| compound | symmetry | method | frequency of the lowest Γ-point optical mode (negative values denote imaginary frequencies) [cm-1] |
|---|---|---|---|
| hexagonal LaAuSi | P6_3mc | DFT (PBEsol) | 50.62 |